{"formula": "VW3Cr4 intermetallic", "sg": "P4/mmm, No. 123", "xc": "SevenNet-l3i5 (machine-learned potential)", "VRH shear modulus G [GPa]": 77.12, "isotropic Young's modulus in the Voigt–Reuss–Hill (VRH) scheme [GPa]": 212.7, "elastic stiffness constant C11 [GPa]": 379.3, "elastic stiffness constant C12 [GPa]": 255.7, "elastic stiffness constant C13 [GPa]": 252.1, "elastic stiffness constant C33 [GPa]": 360.1}
{"formula": "ordered Ba0.5Ca0.5As0.5P0.5", "sg": "P3m1, No. 156", "xc": "MACE-MPA-0 (machine-learned potential)", "VRH shear modulus G [GPa]": 23.13, "isotropic Young's modulus in the Voigt–Reuss–Hill (VRH) scheme [GPa]": 58.26, "mixing enthalpy with respect to P-6m2 BaCaAs2 and P-6m2 BaCaP2 [meV/atom]": 14.30, "ν (Hill average)": 0.259, "aggregate compressional wave velocity VP [km/s]": 4.260, "S-wave velocity of the polycrystalline material [km/s]": 2.428}
{"formula": "ordered Zn0.3Cd0.1Hg0.6S0.2Te0.8", "sg": "Cm, No. 8", "xc": "Stillinger-Weber (force field)", "VRH shear modulus G [GPa]": 17.27, "isotropic Young's modulus in the Voigt–Reuss–Hill (VRH) scheme [GPa]": 46.28, "frequency of the highest optical mode at Γ in the computed cell [cm⁻¹]": 394.8, "ν (Hill average)": 0.340, "aggregate compressional wave velocity VP [km/s]": 3.151, "S-wave velocity of the polycrystalline material [km/s]": 1.550}
{"formula": "Nb2Mn3Al intermetallic", "sg": "P63/mmc, No. 194", "xc": "SevenNet-0 (machine-learned potential)", "VRH shear modulus G [GPa]": 45.07, "isotropic Young's modulus in the Voigt–Reuss–Hill (VRH) scheme [GPa]": 125.0, "elastic stiffness constant C11 [GPa]": 251.9, "elastic stiffness constant C12 [GPa]": 144.9, "elastic stiffness constant C13 [GPa]": 146.8, "elastic stiffness constant C33 [GPa]": 270.9}
{"formula": "VIr2Te4Se2", "sg": "Cm, No. 8", "xc": "SevenNet-0 (machine-learned potential)", "VRH shear modulus G [GPa]": 17.03, "isotropic Young's modulus in the Voigt–Reuss–Hill (VRH) scheme [GPa]": 46.28, "frequency of the highest optical mode at Γ in the computed cell [cm⁻¹]": 208.6, "mixing enthalpy with respect to C2/m VIr2Te6 and C2/m VIr2Se6 [meV/atom]": 12.35, "ν (Hill average)": 0.359, "aggregate compressional wave velocity VP [km/s]": 2.997}
{"formula": "Pd3Te4", "sg": "Fd-3m", "xc": "PET-OMAD-S (machine-learned potential)", "VRH shear modulus G [GPa]": 16.48, "isotropic Young's modulus in the Voigt–Reuss–Hill (VRH) scheme [GPa]": 46.41, "elastic stiffness constant C11 [GPa]": 111.1, "elastic stiffness constant C12 [GPa]": 70.83, "elastic stiffness constant C44 [GPa]": 14.41, "ν (Hill average)": 0.408}
{"formula": "stannite Cu2ZnSnS4", "xc": "r2SCAN meta-GGA", "VRH shear modulus G [GPa]": 31.88, "isotropic Young's modulus in the Voigt–Reuss–Hill (VRH) scheme [GPa]": 84.09, "elastic stiffness constant C11 [GPa]": 102.8, "elastic stiffness constant C12 [GPa]": 66.33, "elastic stiffness constant C13 [GPa]": 63.86, "elastic stiffness constant C33 [GPa]": 103.4}
{"formula": "TiCu3Ni2", "sg": "R3m", "xc": "SevenNet-l3i5 (machine-learned potential)", "VRH shear modulus G [GPa]": 61.15, "isotropic Young's modulus in the Voigt–Reuss–Hill (VRH) scheme [GPa]": 165.9, "frequency of the highest optical mode at Γ in the computed cell [cm⁻¹]": 420.9, "mixing enthalpy with respect to F-43m TiCu5 and F-43m TiNi5 [meV/atom]": 2.083, "ν (Hill average)": 0.357, "aggregate compressional wave velocity VP [km/s]": 5.876}
{"formula": "InSb3Se2Te4", "sg": "Pm, No. 6", "xc": "PET-OMAD-S+D3(BJ) (machine-learned potential)", "VRH shear modulus G [GPa]": 22.22, "isotropic Young's modulus in the Voigt–Reuss–Hill (VRH) scheme [GPa]": 57.99, "frequency of the highest optical mode at Γ in the computed cell [cm⁻¹]": 180.4, "ν (Hill average)": 0.305}
{"formula": "calcium tungsten nitride (Ca2W2N5)", "sg": "C2/m, No. 12", "xc": "PET-MAD-S 1.6 (machine-learned potential)", "VRH shear modulus G [GPa]": 51.43, "isotropic Young's modulus in the Voigt–Reuss–Hill (VRH) scheme [GPa]": 136.2, "ν (Hill average)": 0.324, "aggregate compressional wave velocity VP [km/s]": 5.520, "S-wave velocity of the polycrystalline material [km/s]": 2.815, "θD from the mean sound velocity [K]": 383.2}
{"formula": "Rb2TiBr2Cl4", "sg": "I4/mmm, No. 139", "xc": "GGA-PBEsol", "VRH shear modulus G [GPa]": 7.20, "isotropic Young's modulus in the Voigt–Reuss–Hill (VRH) scheme [GPa]": 18.38, "frequency of the highest optical mode at Γ in the computed cell [cm⁻¹]": 334.8, "mixing enthalpy with respect to Fm-3m Rb2TiBr6 and Fm-3m Rb2TiCl6 [meV/atom]": 2.371, "ν (Hill average)": 0.276, "aggregate compressional wave velocity VP [km/s]": 2.621}
{"formula": "manganese cadmium aluminum oxide (MnCdAl4O8)", "sg": "F-43m, No. 216", "xc": "GGA-PBEsol", "VRH shear modulus G [GPa]": 72.73, "isotropic Young's modulus in the Voigt–Reuss–Hill (VRH) scheme [GPa]": 193.6, "frequency of the highest optical mode at Γ in the computed cell [cm⁻¹]": 797.6, "maximum local spin moment [μ_B]": 4.375, "mixing enthalpy with respect to Fd-3m CdAl2O4 and Fd-3m MnAl2O4 [meV/atom]": 6.179, "ν (Hill average)": 0.331}
{"formula": "Mg3Y3Rh2Zn intermetallic", "sg": "P-62m, No. 189", "xc": "PET-OMAD-S (machine-learned potential)", "VRH shear modulus G [GPa]": 29.87, "isotropic Young's modulus in the Voigt–Reuss–Hill (VRH) scheme [GPa]": 78.83, "elastic stiffness constant C11 [GPa]": 105.8, "elastic stiffness constant C12 [GPa]": 50.16, "elastic stiffness constant C13 [GPa]": 62.14, "elastic stiffness constant C33 [GPa]": 95.51}
{"formula": "PdAu3Cu2Sn8", "sg": "Pm", "xc": "PET-MAD-S 1.6 (machine-learned potential)", "VRH shear modulus G [GPa]": 24.11, "isotropic Young's modulus in the Voigt–Reuss–Hill (VRH) scheme [GPa]": 65.71, "frequency of the highest optical mode at Γ in the computed cell [cm⁻¹]": 201.3, "mixing enthalpy with respect to R-3m Pd2CuSn4 and R-3m Au2CuSn4 [meV/atom]": -2.323, "ν (Hill average)": 0.362, "aggregate compressional wave velocity VP [km/s]": 3.436}
{"formula": "Ti5CuAl4 intermetallic", "sg": "P4/mmm, No. 123", "xc": "EAM (force field)", "VRH shear modulus G [GPa]": 25.67, "isotropic Young's modulus in the Voigt–Reuss–Hill (VRH) scheme [GPa]": 69.22, "elastic stiffness constant C11 [GPa]": 133.7, "elastic stiffness constant C12 [GPa]": 44.18, "elastic stiffness constant C13 [GPa]": 64.25, "elastic stiffness constant C33 [GPa]": 82.77}
{"formula": "beryllium copper silver chloride (BeCuAgCl4)", "sg": "I-4, No. 82", "xc": "r2SCAN meta-GGA", "VRH shear modulus G [GPa]": 5.05, "isotropic Young's modulus in the Voigt–Reuss–Hill (VRH) scheme [GPa]": 14.20, "frequency of the highest optical mode at Γ in the computed cell [cm⁻¹]": 527.8, "mixing enthalpy with respect to I-42m BeCu2Cl4 and I-42m BeAg2Cl4 [meV/atom]": 0.500, "ν (Hill average)": 0.406, "aggregate compressional wave velocity VP [km/s]": 3.087}
{"formula": "SnSiGe2C", "sg": "Cm", "xc": "PET-OMAD-S (machine-learned potential)", "VRH shear modulus G [GPa]": 40.84, "isotropic Young's modulus in the Voigt–Reuss–Hill (VRH) scheme [GPa]": 106.0, "frequency of the highest optical mode at Γ in the computed cell [cm⁻¹]": 608.8, "mixing enthalpy with respect to Cm SnSi3C and Cm SnGe3C [meV/atom]": 39.44, "ν (Hill average)": 0.298, "Vickers hardness predicted by an empirical model [GPa]": 6.167}
{"formula": "Ca4PtAu intermetallic", "sg": "P4/mmm, No. 123", "xc": "PET-OMat-S (machine-learned potential)", "VRH shear modulus G [GPa]": 15.60, "isotropic Young's modulus in the Voigt–Reuss–Hill (VRH) scheme [GPa]": 41.36, "elastic stiffness constant C11 [GPa]": 58.79, "elastic stiffness constant C12 [GPa]": 40.71, "elastic stiffness constant C13 [GPa]": 19.43, "elastic stiffness constant C33 [GPa]": 78.23}
{"formula": "sodium lithium neptunium oxide (Na3LiNpO5)", "sg": "Cm, No. 8", "xc": "GGA-PBEsol", "VRH shear modulus G [GPa]": 38.31, "isotropic Young's modulus in the Voigt–Reuss–Hill (VRH) scheme [GPa]": 94.92, "frequency of the highest optical mode at Γ in the computed cell [cm⁻¹]": 675.2, "maximum local spin moment [μ_B]": 0.904, "mixing enthalpy with respect to I4/m Na4NpO5 and I4/m Li4NpO5 [meV/atom]": 10.42, "ν (Hill average)": 0.239}
{"formula": "barium strontium zinc fluoride (BaSr3Zn3F14)", "sg": "P31m, No. 157", "xc": "SevenNet-0+D3(BJ) (machine-learned potential)", "VRH shear modulus G [GPa]": 26.99, "isotropic Young's modulus in the Voigt–Reuss–Hill (VRH) scheme [GPa]": 71.53, "frequency of the highest optical mode at Γ in the computed cell [cm⁻¹]": 464.7, "mixing enthalpy with respect to P-62m Sr4Zn3F14 and P-62m Ba4Zn3F14 [meV/atom]": 13.13, "ν (Hill average)": 0.325, "aggregate compressional wave velocity VP [km/s]": 4.678}
{"formula": "CoNiAg14 intermetallic", "sg": "Cmmm, No. 65", "xc": "PET-OMat-S (machine-learned potential)", "VRH shear modulus G [GPa]": 25.99, "isotropic Young's modulus in the Voigt–Reuss–Hill (VRH) scheme [GPa]": 71.54, "frequency of the highest optical mode at Γ in the computed cell [cm⁻¹]": 186.7, "mixing enthalpy with respect to I4/mmm NiAg7 and I4/mmm CoAg7 [meV/atom]": 1.104, "ν (Hill average)": 0.376, "aggregate compressional wave velocity VP [km/s]": 3.628}
{"formula": "Ga2Al3As2Sb3", "sg": "R3m", "xc": "GGA-PBEsol", "VRH shear modulus G [GPa]": 31.33, "isotropic Young's modulus in the Voigt–Reuss–Hill (VRH) scheme [GPa]": 79.65, "elastic stiffness constant C11 [GPa]": 103.1, "elastic stiffness constant C12 [GPa]": 38.57, "elastic stiffness constant C13 [GPa]": 30.78, "elastic stiffness constant C33 [GPa]": 115.7}
{"formula": "Ta3Ir2PdGaIn2", "sg": "Amm2, No. 38", "xc": "PET-OMAD-S (machine-learned potential)", "VRH shear modulus G [GPa]": 80.17, "isotropic Young's modulus in the Voigt–Reuss–Hill (VRH) scheme [GPa]": 211.9, "frequency of the highest optical mode at Γ in the computed cell [cm⁻¹]": 237.0, "ν (Hill average)": 0.321, "aggregate compressional wave velocity VP [km/s]": 4.508, "S-wave velocity of the polycrystalline material [km/s]": 2.313}
{"formula": "Zr4Pt4Si3Ge", "sg": "Pm", "xc": "PET-OMat-S (machine-learned potential)", "VRH shear modulus G [GPa]": 88.51, "isotropic Young's modulus in the Voigt–Reuss–Hill (VRH) scheme [GPa]": 227.4, "frequency of the highest optical mode at Γ in the computed cell [cm⁻¹]": 365.5, "mixing enthalpy with respect to Pnma ZrPtSi and Pnma ZrPtGe [meV/atom]": -1.892, "ν (Hill average)": 0.285, "aggregate compressional wave velocity VP [km/s]": 5.229}